DFT results

When AgAl (#194) (at the lattice parameters of CoAl) is calculated with WC (remark: doubtful), the ⟨v$_F$⟩ is 7.974 10⁵ m/s.
We ran r2SCAN meta-GGA on B2 CuPd (#221) (+2% isotropic strain within the (001) plane) and found that its ⟨v$_F$⟩ is 4.124 10⁵ m/s, its strain energy per atom is 3.192 meV atom⁻¹ and its ⟨σ$_∥$⟩ (tension positive) is 1.916 GPa.
When W2Cr (P-3m1) is calculated with WC+SOC (remark: doubtful), the ⟨v$_F$⟩ is 4.575 10⁵ m/s.
We ran SCAN on Ag$_2$PdAl (#156) (at 2.5 GPa) (remark: doubtful) and found that its ⟨v$_F$⟩ is 9.099 10⁵ m/s.
We ran r2SCAN meta-GGA on simple cubic elemental antimony and found that its ⟨v$_F$⟩ is 16.14 10⁵ m/s.
When CuRu$_3$ (#166) is calculated with DFT (PBE) (remark: doubtful), the ⟨v$_F$⟩ is 4.978 10⁵ m/s.
When WMn2Sn (Fm-3m) (+3.6% biaxial strain in the (001) plane) is calculated with r2SCAN meta-GGA, the ⟨v$_F$⟩ is 2.730 10⁵ m/s, the strain energy per atom is 46.48 meV atom⁻¹ and the ⟨σ$_∥$⟩ (tension positive) is 14.27 GPa.
We ran DFT (PBEsol) on InSn$_3$ (#225) (remark: doubtful) and found that its ⟨v$_F$⟩ is 10.70 10⁵ m/s.
We ran DFT-LDA on IrNiSi (#216) (at the lattice parameters of CoNiSi) and found that its ⟨v$_F$⟩ is 4.526 10⁵ m/s, its elastic stiffness constant C$_{11}$ is 423.5 GPa, its elastic stiffness constant C$_{12}$ is 382.9 GPa and its elastic stiffness constant C$_{44}$ is -42.39 GPa.
We ran MS2 on GaGe (#186) (at the lattice parameters of SnGe) (remark: doubtful) and found that its ⟨v$_F$⟩ is 4.418 10⁵ m/s.
When RuPt$_2$Ni (#123) (under uniaxial strain of -3.6% in the [110] direction) is calculated with SCAN (remark: doubtful), the ⟨v$_F$⟩ is 3.137 10⁵ m/s.
We ran WC+SOC on L12-ordered Au$_3$Cu and found that its ⟨v$_F$⟩ is 8.472 10⁵ m/s.
We ran PW91 on simple cubic elemental tin and found that its ⟨v$_F$⟩ is 13.07 10⁵ m/s.
We ran r2SCAN meta-GGA on TaNbAsP (#44) (+1.5% isotropic strain within the (001) plane) and found that its ⟨v$_F$⟩ is 3.558 10⁵ m/s, its strain energy per atom is 8.174 meV atom⁻¹ and its ⟨σ$_∥$⟩ (tension positive) is 5.293 GPa.
When HfSiGe$_2$ (#160) is calculated with PBEsol+SOC, the ⟨v$_F$⟩ is 2.105 10⁵ m/s.
We ran r²SCAN+SOC on L12 LaPb3 (Pm-3m) (+2% biaxial strain in the (001) plane, other dimensions held) (remark: doubtful) and found that its ⟨v$_F$⟩ is 4.215 10⁵ m/s.
When MoSiC$_2$ (#156) is calculated with r²SCAN+SOC, the ⟨v$_F$⟩ is 3.648 10⁵ m/s.
When hexagonal close-packed iridium (at 20 GPa) is calculated with TPSS (remark: doubtful), the ⟨v$_F$⟩ is 5.636 10⁵ m/s.
When zirconium(III) nitride (ZrN) (#194) (+1.5% isotropic strain within the (0001) plane) is calculated with DFT (PBEsol) (remark: doubtful), the ⟨v$_F$⟩ is 4.632 10⁵ m/s.
When rock salt tantalum(III) nitride is calculated with DFT-LDA, the ⟨v$_F$⟩ is 10.54 10⁵ m/s.
We ran DFT (PBEsol) on Mg2TlCd (F-43m) (remark: doubtful) and found that its ⟨v$_F$⟩ is 11.69 10⁵ m/s.
We ran r2SCAN meta-GGA on titanium monosulphide (TiS) (#187) and found that its ⟨v$_F$⟩ is 2.483 10⁵ m/s.
When Mg$_2$CeLa (#225) (+1% isotropic strain within the (001) plane) is calculated with DFT (PBEsol), the ⟨v$_F$⟩ is 1.114 10⁵ m/s, the highest spin moment of any atom is 0.799 μ_B, the strain energy per atom is 0.683 meV atom⁻¹ and the ⟨σ$_∥$⟩ (tension positive) is 0.382 GPa.
When Pt2Mo-type VNi$_2$ (#71) (-0.5% isotropic strain within the (100) plane) is calculated with DFT-LDA, the ⟨v$_F$⟩ is 3.616 10⁵ m/s, the strain energy per atom is 0.847 meV atom⁻¹ and the ⟨σ$_∥$⟩ (tension positive) is -2.321 GPa.
We ran r2SCAN meta-GGA on EuSnN2 (P3m1) (+1.6% biaxial strain in the (0001) plane, other dimensions held) and found that its ⟨v$_F$⟩ is 1.500 10⁵ m/s and its highest spin moment of any atom is 6.265 μ_B.
When Ag$_2$CuAl (#156) (at 5 GPa) is calculated with DFT-LDA (remark: doubtful), the ⟨v$_F$⟩ is 9.471 10⁵ m/s.
When Ti$_2$Cd (#139) (at 1.5 GPa) is calculated with DFT (PBE), the ⟨v$_F$⟩ is 2.761 10⁵ m/s.
We ran AM05 on CuSiSb$_2$ (#123) (at 2 GPa) (remark: doubtful) and found that its ⟨v$_F$⟩ is 10.16 10⁵ m/s.
When L12 hafnium trialuminide is calculated with SCAN (remark: doubtful), the ⟨v$_F$⟩ is 8.007 10⁵ m/s.
When TaNbP$_2$ (#187) (+2.25% isotropic strain within the (0001) plane) is calculated with TPSS, the ⟨v$_F$⟩ is 3.764 10⁵ m/s.
We ran DFT (PBEsol) on CoPtSi2 (Pmm2) and found that its ⟨v$_F$⟩ is 3.429 10⁵ m/s.
We ran r2SCAN meta-GGA on HfMoN$_2$ (#164) and found that its ⟨v$_F$⟩ is 3.946 10⁵ m/s.